Relaxed structures from a DFT study of the Ta-terminated rock-salt TaN(111) / MnP-type NiSi(010) junction

They can include metastable forms and reference structures, such as a clean host or a free molecule. Learned potentials proposed many of the starting structures, and made any amorphous part.

The stack (N40Ni43Si43Ta40), relaxed in r2SCAN under constraints:
166
Lattice="5.4775 0 0 0 15.4389 0 0 0 35" pbc="T T F"
N 3.526 0 6.5
N 0.788 1.544 6.5
N 3.526 3.088 6.5
N 0.788 4.632 6.5
N 3.526 6.176 6.5
N 0.788 7.719 6.5
N 3.526 9.263 6.5
N 0.788 10.807 6.5
N 3.526 12.351 6.5
N 0.788 13.895 6.5
Ta 1.716 0 7.76
Ta 4.455 1.544 7.76
Ta 1.716 3.088 7.76
Ta 4.455 4.632 7.76
Ta 1.716 6.176 7.76
Ta 4.455 7.719 7.76
Ta 1.716 9.263 7.76
Ta 4.455 10.807 7.76
Ta 1.716 12.351 7.76
Ta 4.455 13.895 7.76
N 5.384 0 9.019
N 2.645 1.544 9.019
N 5.384 3.088 9.019
N 2.645 4.632 9.019
N 5.384 6.176 9.019
N 2.645 7.719 9.019
N 5.384 9.263 9.019
N 2.645 10.807 9.019
N 5.384 12.351 9.019
N 2.645 13.895 9.019
Ta 3.573 0 10.279
Ta 0.835 1.544 10.279
Ta 3.573 3.088 10.279
Ta 0.835 4.632 10.279
Ta 3.573 6.176 10.279
Ta 0.835 7.719 10.279
Ta 3.573 9.263 10.279
Ta 0.835 10.807 10.279
Ta 3.573 12.351 10.279
Ta 0.835 13.895 10.279
N 1.763 0 11.539
N 4.502 1.544 11.539
N 1.763 3.088 11.539
N 4.502 4.632 11.539
N 1.763 6.176 11.539
N 4.502 7.719 11.539
N 1.763 9.263 11.539
N 4.502 10.807 11.539
N 1.763 12.351 11.539
N 4.502 13.895 11.539
Ta 5.431 0 12.799
Ta 2.692 1.544 12.799
Ta 5.431 3.088 12.799
Ta 2.692 4.632 12.799
Ta 5.431 6.176 12.799
Ta 2.692 7.719 12.799
Ta 5.431 9.263 12.799
Ta 2.692 10.807 12.799
Ta 5.431 12.351 12.799
Ta 2.692 13.895 12.799
N 0.879 1.414 14.024
N 3.716 3.128 14.049
N 3.546 6.167 14.048
N 0.916 7.703 14.05
N 0.906 10.831 14.017
N 3.602 12.392 14.005
N 0.891 4.694 14.08
N 3.517 9.244 14.077
N 0.886 13.887 14.076
N 3.508 15.411 14.124
Ta 1.829 3.018 15.042
Ta 4.505 10.793 15.178
Ta 4.524 1.486 15.306
Ta 4.558 4.72 15.305
Ta 4.495 7.732 15.277
Ta 1.856 12.28 15.312
Ta 1.802 6.197 15.44
Ta 1.657 9.269 15.384
Ta 4.458 13.885 15.356
Ta 1.66 15.33 15.505
Si 2.482 4.311 17.202
Ni 0.795 2.066 17.286
Ni 0.617 7.682 17.296
Ni 0.604 13.385 17.282
Si 3.062 1.917 17.374
Ni 4.612 9.498 17.367
Si 0.786 11.029 17.376
Si 5.14 0.051 17.485
Si 0.491 5.502 17.543
Ni 3.852 6.25 17.507
Si 2.771 8.193 17.474
Ni 4.009 11.958 17.496
Si 2.794 13.821 17.471
Ni 4.548 3.785 17.82
Ni 1.271 9.379 19.131
Si 3.453 10.256 19.129
Ni 1.238 4.119 19.238
Ni 1.952 11.955 19.164
Ni 1.944 6.742 19.257
Si 5.175 7.643 19.292
Si 5.242 12.816 19.323
Ni 1.369 14.503 19.323
Si 3.536 15.431 19.306
Ni 1.982 1.6 19.422
Si 5.273 2.329 19.387
Si 3.392 4.993 19.434
Si 0.734 10.926 20.848
Si 0.693 5.771 20.911
Si 2.452 8.402 20.864
Ni 4.648 9.255 20.889
Ni 4.003 11.779 20.936
Si 0.721 0.58 20.986
Si 2.482 3.194 20.982
Ni 4.689 4.061 21.012
Ni 3.971 6.688 20.959
Si 2.513 13.481 20.955
Ni 4.691 14.343 20.994
Ni 4.012 1.489 21.053
Si 3.416 5.054 22.642
Ni 1.923 6.765 22.604
Si 5.231 7.638 22.627
Ni 1.255 9.327 22.602
Si 3.442 10.172 22.614
Ni 1.939 11.865 22.611
Si 5.241 12.725 22.634
Ni 1.952 1.587 22.658
Si 5.271 2.464 22.672
Ni 1.253 4.188 22.651
Ni 1.253 14.433 22.651
Si 3.423 15.302 22.654
Si 0.697 0.63 24.311
Ni 3.993 1.505 24.311
Si 2.496 3.203 24.311
Ni 4.678 4.079 24.311
Si 0.697 5.776 24.311
Ni 3.993 6.652 24.311
Si 2.496 8.349 24.311
Ni 4.678 9.225 24.311
Si 0.697 10.922 24.311
Ni 3.993 11.798 24.311
Si 2.496 13.496 24.311
Ni 4.678 14.371 24.311
Ni 1.939 1.588 25.993
Si 5.234 2.463 25.993
Ni 1.254 4.161 25.993
Si 3.436 5.036 25.993
Ni 1.939 6.734 25.993
Si 5.234 7.61 25.993
Ni 1.254 9.307 25.993
Si 3.436 10.183 25.993
Ni 1.939 11.88 25.993
Si 5.234 12.756 25.993
Ni 1.254 14.453 25.993
Si 3.436 15.329 25.993
Si 0.697 0.63 27.675
Ni 3.993 1.505 27.675
Si 2.496 3.203 27.675
Ni 4.678 4.079 27.675
Si 0.697 5.776 27.675
Ni 3.993 6.652 27.675
Si 2.496 8.349 27.675
Ni 4.678 9.225 27.675
Si 0.697 10.922 27.675
Ni 3.993 11.798 27.675
Si 2.496 13.496 27.675
Ni 4.678 14.371 27.675

The stack (N40Ni43Si43Ta40), relaxed in r2SCAN under constraints:
166
Lattice="5.4775 0 0 0 15.4389 0 0 0 35" pbc="T T F"
N 3.526 0 6.5
N 0.788 1.544 6.5
N 3.526 3.088 6.5
N 0.788 4.632 6.5
N 3.526 6.176 6.5
N 0.788 7.719 6.5
N 3.526 9.263 6.5
N 0.788 10.807 6.5
N 3.526 12.351 6.5
N 0.788 13.895 6.5
Ta 1.716 0 7.76
Ta 4.455 1.544 7.76
Ta 1.716 3.088 7.76
Ta 4.455 4.632 7.76
Ta 1.716 6.176 7.76
Ta 4.455 7.719 7.76
Ta 1.716 9.263 7.76
Ta 4.455 10.807 7.76
Ta 1.716 12.351 7.76
Ta 4.455 13.895 7.76
N 5.384 0 9.019
N 2.645 1.544 9.019
N 5.384 3.088 9.019
N 2.645 4.632 9.019
N 5.384 6.176 9.019
N 2.645 7.719 9.019
N 5.384 9.263 9.019
N 2.645 10.807 9.019
N 5.384 12.351 9.019
N 2.645 13.895 9.019
Ta 3.573 0 10.279
Ta 0.835 1.544 10.279
Ta 3.573 3.088 10.279
Ta 0.835 4.632 10.279
Ta 3.573 6.176 10.279
Ta 0.835 7.719 10.279
Ta 3.573 9.263 10.279
Ta 0.835 10.807 10.279
Ta 3.573 12.351 10.279
Ta 0.835 13.895 10.279
N 1.763 0 11.539
N 4.502 1.544 11.539
N 1.763 3.088 11.539
N 4.502 4.632 11.539
N 1.763 6.176 11.539
N 4.502 7.719 11.539
N 1.763 9.263 11.539
N 4.502 10.807 11.539
N 1.763 12.351 11.539
N 4.502 13.895 11.539
Ta 5.431 0 12.799
Ta 2.692 1.544 12.799
Ta 5.431 3.088 12.799
Ta 2.692 4.632 12.799
Ta 5.431 6.176 12.799
Ta 2.692 7.719 12.799
Ta 5.431 9.263 12.799
Ta 2.692 10.807 12.799
Ta 5.431 12.351 12.799
Ta 2.692 13.895 12.799
N 3.719 3.095 14.022
N 3.715 12.374 14.027
N 0.853 13.82 14.03
N 3.607 0.026 14.078
N 0.801 1.478 14.052
N 0.749 4.689 14.054
N 3.648 6.228 14.064
N 0.816 7.716 14.099
N 3.606 9.211 14.095
N 0.855 10.875 14.065
Ta 1.822 3.098 14.987
Ta 1.704 6.167 15.298
Ta 1.687 9.307 15.35
Ta 4.522 10.754 15.293
Ta 1.974 12.354 15.273
Ta 4.537 13.976 15.342
Ta 1.738 15.346 15.313
Ta 4.528 1.563 15.38
Ta 4.397 4.683 15.394
Ta 4.495 7.732 15.5
Si 2.024 1.574 17.194
Ni 0.603 3.532 17.187
Ni 0.826 13.56 17.263
Si 5.222 0.111 17.429
Si 2.816 3.976 17.377
Ni 3.254 6.236 17.381
Ni 1.06 7.699 17.363
Si 1.046 11.264 17.393
Si 0.013 5.761 17.52
Ni 4.243 12.178 17.499
Si 2.991 14.078 17.459
Si 3.077 8.629 17.572
Ni 5.048 9.634 17.596
Ni 4.167 2.183 17.854
Ni 2.228 12.413 19.14
Ni 1.509 15.09 19.147
Ni 1.571 4.86 19.208
Ni 1.608 9.86 19.187
Si 3.764 10.679 19.185
Si 3.662 0.46 19.297
Ni 2.19 2.263 19.333
Si 0.038 13.285 19.331
Si 0.062 3.137 19.397
Si 0.022 8.201 19.378
Si 3.755 5.74 19.502
Ni 2.243 7.4 19.473
Si 0.952 1.192 20.904
Si 1.031 11.498 20.884
Ni 4.255 12.368 20.933
Si 2.709 14.059 20.885
Ni 4.246 2.086 20.962
Si 2.764 3.844 20.953
Ni 4.975 4.668 21.047
Si 0.969 6.361 20.999
Si 2.782 9.018 20.983
Ni 4.969 9.858 20.996
Ni 4.92 14.926 20.951
Ni 4.284 7.312 21.067
Si 3.694 0.472 22.636
Ni 2.203 2.177 22.621
Si 0.034 3.031 22.648
Ni 2.204 12.496 22.623
Si 0.019 13.342 22.629
Ni 1.519 15.049 22.621
Ni 1.519 4.756 22.672
Si 3.681 5.638 22.678
Ni 2.222 7.363 22.659
Si 0.071 8.246 22.689
Ni 1.538 9.955 22.656
Si 3.712 10.811 22.66
Si 0.97 1.235 24.325
Ni 4.265 2.111 24.325
Si 2.768 3.808 24.325
Ni 4.95 4.684 24.325
Si 0.97 6.381 24.325
Ni 4.265 7.257 24.325
Si 2.768 8.954 24.325
Ni 4.95 9.83 24.325
Si 0.97 11.528 24.325
Ni 4.265 12.403 24.325
Si 2.768 14.101 24.325
Ni 4.95 14.976 24.325
Si 3.709 0.495 26.007
Ni 2.212 2.193 26.007
Si 0.03 3.068 26.007
Ni 1.527 4.766 26.007
Si 3.709 5.642 26.007
Ni 2.212 7.339 26.007
Si 0.03 8.215 26.007
Ni 1.527 9.912 26.007
Si 3.709 10.788 26.007
Ni 2.212 12.485 26.007
Si 0.03 13.361 26.007
Ni 1.527 15.059 26.007
Si 0.97 1.235 27.689
Ni 4.265 2.111 27.689
Si 2.768 3.808 27.689
Ni 4.95 4.684 27.689
Si 0.97 6.381 27.689
Ni 4.265 7.257 27.689
Si 2.768 8.954 27.689
Ni 4.95 9.83 27.689
Si 0.97 11.528 27.689
Ni 4.265 12.403 27.689
Si 2.768 14.101 27.689
Ni 4.95 14.976 27.689

The stack (N40Ni43Si43Ta40), relaxed in r2SCAN under constraints:
166
Lattice="5.4775 0 0 0 15.4389 0 0 0 35" pbc="T T F"
N 3.526 0 6.5
N 0.788 1.544 6.5
N 3.526 3.088 6.5
N 0.788 4.632 6.5
N 3.526 6.176 6.5
N 0.788 7.719 6.5
N 3.526 9.263 6.5
N 0.788 10.807 6.5
N 3.526 12.351 6.5
N 0.788 13.895 6.5
Ta 1.716 0 7.76
Ta 4.455 1.544 7.76
Ta 1.716 3.088 7.76
Ta 4.455 4.632 7.76
Ta 1.716 6.176 7.76
Ta 4.455 7.719 7.76
Ta 1.716 9.263 7.76
Ta 4.455 10.807 7.76
Ta 1.716 12.351 7.76
Ta 4.455 13.895 7.76
N 5.384 0 9.019
N 2.645 1.544 9.019
N 5.384 3.088 9.019
N 2.645 4.632 9.019
N 5.384 6.176 9.019
N 2.645 7.719 9.019
N 5.384 9.263 9.019
N 2.645 10.807 9.019
N 5.384 12.351 9.019
N 2.645 13.895 9.019
Ta 3.573 0 10.279
Ta 0.835 1.544 10.279
Ta 3.573 3.088 10.279
Ta 0.835 4.632 10.279
Ta 3.573 6.176 10.279
Ta 0.835 7.719 10.279
Ta 3.573 9.263 10.279
Ta 0.835 10.807 10.279
Ta 3.573 12.351 10.279
Ta 0.835 13.895 10.279
N 1.763 0 11.539
N 4.502 1.544 11.539
N 1.763 3.088 11.539
N 4.502 4.632 11.539
N 1.763 6.176 11.539
N 4.502 7.719 11.539
N 1.763 9.263 11.539
N 4.502 10.807 11.539
N 1.763 12.351 11.539
N 4.502 13.895 11.539
Ta 5.431 0 12.799
Ta 2.692 1.544 12.799
Ta 5.431 3.088 12.799
Ta 2.692 4.632 12.799
Ta 5.431 6.176 12.799
Ta 2.692 7.719 12.799
Ta 5.431 9.263 12.799
Ta 2.692 10.807 12.799
Ta 5.431 12.351 12.799
Ta 2.692 13.895 12.799
N 0.89 1.485 14.013
N 3.702 12.368 14.024
N 0.837 13.82 14.029
N 3.613 0.045 14.091
N 3.729 3.05 14.055
N 0.729 4.678 14.068
N 3.646 6.237 14.067
N 0.797 7.725 14.097
N 3.593 9.225 14.09
N 0.839 10.869 14.058
Ta 1.851 3.131 15.021
Ta 4.703 1.53 15.342
Ta 1.67 6.175 15.292
Ta 1.665 9.311 15.348
Ta 4.503 10.768 15.302
Ta 1.946 12.344 15.273
Ta 4.514 13.971 15.344
Ta 1.762 15.313 15.29
Ta 4.339 4.677 15.401
Ta 4.458 7.752 15.498
Si 1.721 1.552 17.217
Ni 0.498 3.557 17.183
Ni 0.748 13.561 17.257
Si 5.05 0.079 17.448
Si 2.682 4.063 17.396
Ni 3.197 6.284 17.38
Ni 0.992 7.725 17.361
Si 0.982 11.275 17.389
Si 2.897 14.09 17.441
Si 5.415 5.797 17.508
Ni 4.161 12.196 17.499
Si 3.01 8.652 17.574
Ni 4.974 9.66 17.614
Ni 3.983 2.248 17.721
Ni 2.142 12.443 19.136
Ni 1.375 15.145 19.123
Ni 1.426 4.883 19.222
Ni 1.519 9.89 19.199
Si 3.673 10.704 19.188
Si 3.529 0.528 19.269
Ni 2.055 2.306 19.301
Si 5.431 13.308 19.328
Si 5.362 3.154 19.354
Si 5.41 8.232 19.384
Si 3.629 5.757 19.501
Ni 2.144 7.427 19.478
Si 0.827 1.239 20.892
Si 2.636 3.866 20.947
Si 0.932 11.531 20.879
Ni 4.151 12.411 20.921
Si 2.599 14.103 20.861
Ni 4.802 14.972 20.923
Ni 4.121 2.117 20.967
Ni 4.854 4.686 21.028
Si 0.854 6.384 20.994
Si 2.686 9.048 20.986
Ni 4.871 9.892 21
Ni 4.179 7.337 21.063
Si 3.582 0.499 22.628
Ni 2.084 2.206 22.613
Si 5.396 3.065 22.645
Ni 2.112 7.39 22.649
Ni 2.093 12.535 22.615
Si 5.382 13.383 22.618
Ni 1.407 15.085 22.602
Ni 1.402 4.785 22.665
Si 3.571 5.663 22.667
Si 5.439 8.277 22.684
Ni 1.43 9.987 22.65
Si 3.603 10.85 22.651
Si 0.857 1.267 24.316
Ni 4.153 2.143 24.316
Si 2.656 3.841 24.316
Ni 4.838 4.716 24.316
Si 0.857 6.414 24.316
Ni 4.153 7.289 24.316
Si 2.656 8.987 24.316
Ni 4.838 9.862 24.316
Si 0.857 11.56 24.316
Ni 4.153 12.436 24.316
Si 2.656 14.133 24.316
Ni 4.838 15.009 24.316
Si 3.596 0.528 25.998
Ni 2.099 2.225 25.998
Si 5.394 3.101 25.998
Ni 1.414 4.798 25.998
Si 3.596 5.674 25.998
Ni 2.099 7.372 25.998
Si 5.394 8.247 25.998
Ni 1.414 9.945 25.998
Si 3.596 10.82 25.998
Ni 2.099 12.518 25.998
Si 5.394 13.393 25.998
Ni 1.414 15.091 25.998
Si 0.857 1.267 27.681
Ni 4.153 2.143 27.681
Si 2.656 3.841 27.681
Ni 4.838 4.716 27.681
Si 0.857 6.414 27.681
Ni 4.153 7.289 27.681
Si 2.656 8.987 27.681
Ni 4.838 9.862 27.681
Si 0.857 11.56 27.681
Ni 4.153 12.436 27.681
Si 2.656 14.133 27.681
Ni 4.838 15.009 27.681

The stack (N40Ni44Si44Ta40), relaxed in r2SCAN under constraints:
168
Lattice="5.4775 0 0 0 15.4389 0 0 0 35" pbc="T T F"
N 3.526 0 6.5
N 0.788 1.544 6.5
N 3.526 3.088 6.5
N 0.788 4.632 6.5
N 3.526 6.176 6.5
N 0.788 7.719 6.5
N 3.526 9.263 6.5
N 0.788 10.807 6.5
N 3.526 12.351 6.5
N 0.788 13.895 6.5
Ta 1.716 0 7.76
Ta 4.455 1.544 7.76
Ta 1.716 3.088 7.76
Ta 4.455 4.632 7.76
Ta 1.716 6.176 7.76
Ta 4.455 7.719 7.76
Ta 1.716 9.263 7.76
Ta 4.455 10.807 7.76
Ta 1.716 12.351 7.76
Ta 4.455 13.895 7.76
N 5.384 0 9.019
N 2.645 1.544 9.019
N 5.384 3.088 9.019
N 2.645 4.632 9.019
N 5.384 6.176 9.019
N 2.645 7.719 9.019
N 5.384 9.263 9.019
N 2.645 10.807 9.019
N 5.384 12.351 9.019
N 2.645 13.895 9.019
Ta 3.573 0 10.279
Ta 0.835 1.544 10.279
Ta 3.573 3.088 10.279
Ta 0.835 4.632 10.279
Ta 3.573 6.176 10.279
Ta 0.835 7.719 10.279
Ta 3.573 9.263 10.279
Ta 0.835 10.807 10.279
Ta 3.573 12.351 10.279
Ta 0.835 13.895 10.279
N 1.763 0 11.539
N 4.502 1.544 11.539
N 1.763 3.088 11.539
N 4.502 4.632 11.539
N 1.763 6.176 11.539
N 4.502 7.719 11.539
N 1.763 9.263 11.539
N 4.502 10.807 11.539
N 1.763 12.351 11.539
N 4.502 13.895 11.539
Ta 5.431 0 12.799
Ta 2.692 1.544 12.799
Ta 5.431 3.088 12.799
Ta 2.692 4.632 12.799
Ta 5.431 6.176 12.799
Ta 2.692 7.719 12.799
Ta 5.431 9.263 12.799
Ta 2.692 10.807 12.799
Ta 5.431 12.351 12.799
Ta 2.692 13.895 12.799
N 0.887 1.444 14.049
N 0.796 7.62 14.011
N 3.666 9.291 14.043
N 3.595 0.03 14.059
N 3.771 3.096 14.064
N 0.831 4.725 14.103
N 3.589 6.142 14.063
N 0.852 10.894 14.054
N 3.465 12.334 14.089
N 0.906 13.897 14.103
Ta 1.883 3.09 15.024
Ta 1.747 9.216 15.062
Ta 4.461 7.726 15.308
Ta 4.491 10.867 15.303
Ta 4.446 13.856 15.277
Ta 4.629 1.491 15.376
Ta 4.554 4.675 15.438
Ta 1.785 6.246 15.444
Ta 1.811 15.364 15.427
Ta 1.663 12.32 15.518
Si 2.423 10.516 17.21
Ni 3.942 0.079 17.332
Ni 0.812 2.806 17.307
Si 2.383 4.485 17.26
Ni 0.469 7.958 17.297
Si 2.633 8.196 17.356
Ni 0.265 13.728 17.439
Si 3.096 2.167 17.528
Si 0.416 5.755 17.583
Ni 3.756 6.4 17.564
Si 0.311 11.406 17.567
Si 0.607 0.587 17.67
Ni 3.728 12.225 17.658
Si 2.432 14.004 17.669
Ni 4.382 9.668 17.802
Ni 4.403 4.101 18.033
Ni 1.079 9.72 19.191
Ni 1.741 7.037 19.33
Ni 1.732 12.251 19.343
Ni 1.049 4.45 19.394
Si 4.989 7.937 19.357
Si 3.22 0.196 19.488
Ni 1.641 1.821 19.481
Si 3.236 10.533 19.547
Si 4.982 13.079 19.517
Si 5.034 2.707 19.577
Si 3.183 5.291 19.569
Ni 1.045 14.743 19.601
Si 0.501 6.081 21.034
Si 2.21 8.654 20.992
Si 0.525 11.194 21.037
Si 2.245 3.469 21.099
Ni 3.784 6.982 21.068
Ni 4.468 9.504 21.114
Si 0.441 0.898 21.163
Ni 3.74 1.768 21.162
Ni 4.473 4.384 21.176
Ni 3.788 12.069 21.169
Si 2.3 13.76 21.159
Ni 4.441 14.626 21.185
Si 3.19 0.172 22.829
Ni 1.706 1.884 22.821
Si 5.02 2.76 22.814
Ni 1.039 4.474 22.797
Si 3.199 5.354 22.795
Ni 1.704 7.05 22.759
Si 5.008 7.901 22.794
Ni 1.039 9.598 22.762
Si 3.207 10.439 22.799
Ni 1.722 12.151 22.789
Si 5.036 13.02 22.834
Ni 1.024 14.735 22.81
Si 0.472 0.918 24.477
Ni 3.768 1.793 24.477
Si 2.271 3.491 24.477
Ni 4.453 4.367 24.477
Si 0.472 6.064 24.477
Ni 3.768 6.94 24.477
Si 2.271 8.637 24.477
Ni 4.453 9.513 24.477
Si 0.472 11.21 24.477
Ni 3.768 12.086 24.477
Si 2.271 13.784 24.477
Ni 4.453 14.659 24.477
Si 3.211 0.178 26.159
Ni 1.714 1.876 26.159
Si 5.009 2.751 26.159
Ni 1.029 4.449 26.159
Si 3.211 5.324 26.159
Ni 1.714 7.022 26.159
Si 5.009 7.898 26.159
Ni 1.029 9.595 26.159
Si 3.211 10.471 26.159
Ni 1.714 12.168 26.159
Si 5.009 13.044 26.159
Ni 1.029 14.741 26.159
Si 0.472 0.918 27.841
Ni 3.768 1.793 27.841
Si 2.271 3.491 27.841
Ni 4.453 4.367 27.841
Si 0.472 6.064 27.841
Ni 3.768 6.94 27.841
Si 2.271 8.637 27.841
Ni 4.453 9.513 27.841
Si 0.472 11.21 27.841
Ni 3.768 12.086 27.841
Si 2.271 13.784 27.841
Ni 4.453 14.659 27.841

The stack (N40Ni42Si42Ta40), relaxed in r2SCAN under constraints:
164
Lattice="5.4775 0 0 0 15.4389 0 0 0 35" pbc="T T F"
N 3.526 0 6.5
N 0.788 1.544 6.5
N 3.526 3.088 6.5
N 0.788 4.632 6.5
N 3.526 6.176 6.5
N 0.788 7.719 6.5
N 3.526 9.263 6.5
N 0.788 10.807 6.5
N 3.526 12.351 6.5
N 0.788 13.895 6.5
Ta 1.716 0 7.76
Ta 4.455 1.544 7.76
Ta 1.716 3.088 7.76
Ta 4.455 4.632 7.76
Ta 1.716 6.176 7.76
Ta 4.455 7.719 7.76
Ta 1.716 9.263 7.76
Ta 4.455 10.807 7.76
Ta 1.716 12.351 7.76
Ta 4.455 13.895 7.76
N 5.384 0 9.019
N 2.645 1.544 9.019
N 5.384 3.088 9.019
N 2.645 4.632 9.019
N 5.384 6.176 9.019
N 2.645 7.719 9.019
N 5.384 9.263 9.019
N 2.645 10.807 9.019
N 5.384 12.351 9.019
N 2.645 13.895 9.019
Ta 3.573 0 10.279
Ta 0.835 1.544 10.279
Ta 3.573 3.088 10.279
Ta 0.835 4.632 10.279
Ta 3.573 6.176 10.279
Ta 0.835 7.719 10.279
Ta 3.573 9.263 10.279
Ta 0.835 10.807 10.279
Ta 3.573 12.351 10.279
Ta 0.835 13.895 10.279
N 1.763 0 11.539
N 4.502 1.544 11.539
N 1.763 3.088 11.539
N 4.502 4.632 11.539
N 1.763 6.176 11.539
N 4.502 7.719 11.539
N 1.763 9.263 11.539
N 4.502 10.807 11.539
N 1.763 12.351 11.539
N 4.502 13.895 11.539
Ta 5.431 0 12.799
Ta 2.692 1.544 12.799
Ta 5.431 3.088 12.799
Ta 2.692 4.632 12.799
Ta 5.431 6.176 12.799
Ta 2.692 7.719 12.799
Ta 5.431 9.263 12.799
Ta 2.692 10.807 12.799
Ta 5.431 12.351 12.799
Ta 2.692 13.895 12.799
N 0.964 4.613 14.04
N 3.572 6.198 13.99
N 0.914 7.751 14.048
N 0.913 10.777 14
N 3.6 12.363 13.996
N 0.997 1.633 14.109
N 3.534 3.076 14.083
N 3.528 9.219 14.066
N 0.932 13.849 14.054
N 3.438 0.031 14.154
Ta 4.575 4.695 15.132
Ta 4.518 10.756 15.144
Ta 4.53 7.704 15.237
Ta 4.465 13.915 15.206
Ta 4.556 1.548 15.29
Ta 1.848 6.215 15.305
Ta 1.856 12.206 15.264
Ta 1.722 9.244 15.438
Ta 1.607 15.375 15.447
Ta 1.826 3.181 15.491
Ni 0.513 13.189 17.15
Ni 0.788 1.7 17.333
Si 0.584 5.271 17.34
Ni 3.881 5.998 17.342
Si 2.672 7.87 17.347
Ni 4.65 9.174 17.325
Si 0.694 10.858 17.326
Si 3.026 1.767 17.416
Ni 4.542 3.5 17.394
Ni 3.913 11.739 17.433
Si 2.741 13.661 17.357
Si 4.97 15.28 17.384
Si 5.168 7.339 18.81
Ni 1.272 9.076 18.841
Ni 1.875 6.375 18.955
Si 3.395 10.027 18.995
Ni 1.221 3.864 19.077
Si 3.408 4.608 19.067
Ni 1.909 11.746 19.06
Si 5.206 12.595 19.204
Ni 1.276 14.33 19.178
Si 3.427 15.223 19.222
Si 5.151 2.221 19.253
Ni 1.924 1.408 19.417
Ni 3.964 6.419 20.639
Si 2.42 8.1 20.603
Ni 4.629 8.968 20.645
Si 0.661 5.538 20.691
Si 0.679 10.652 20.663
Si 2.459 3.05 20.844
Ni 3.947 11.544 20.775
Si 2.461 13.272 20.795
Si 0.608 0.37 20.865
Ni 3.955 1.302 20.931
Ni 4.637 3.873 20.871
Ni 4.633 14.119 20.852
Ni 1.871 6.546 22.386
Si 5.158 7.391 22.379
Ni 1.227 9.067 22.372
Si 3.413 9.906 22.393
Ni 1.898 11.614 22.416
Ni 1.903 1.378 22.459
Si 5.241 2.267 22.512
Ni 1.208 3.995 22.483
Si 3.372 4.875 22.458
Si 5.205 12.48 22.455
Ni 1.194 14.2 22.481
Si 3.355 15.08 22.49
Si 0.653 0.405 24.119
Ni 3.948 1.281 24.119
Si 2.451 2.978 24.119
Ni 4.633 3.854 24.119
Si 0.653 5.552 24.119
Ni 3.948 6.427 24.119
Si 2.451 8.125 24.119
Ni 4.633 9 24.119
Si 0.653 10.698 24.119
Ni 3.948 11.573 24.119
Si 2.451 13.271 24.119
Ni 4.633 14.147 24.119
Ni 1.895 1.363 25.801
Si 5.19 2.239 25.801
Ni 1.21 3.936 25.801
Si 3.392 4.812 25.801
Ni 1.895 6.509 25.801
Si 5.19 7.385 25.801
Ni 1.21 9.083 25.801
Si 3.392 9.958 25.801
Ni 1.895 11.656 25.801
Si 5.19 12.531 25.801
Ni 1.21 14.229 25.801
Si 3.392 15.104 25.801
Si 0.653 0.405 27.483
Ni 3.948 1.281 27.483
Si 2.451 2.978 27.483
Ni 4.633 3.854 27.483
Si 0.653 5.552 27.483
Ni 3.948 6.427 27.483
Si 2.451 8.125 27.483
Ni 4.633 9 27.483
Si 0.653 10.698 27.483
Ni 3.948 11.573 27.483
Si 2.451 13.271 27.483
Ni 4.633 14.147 27.483
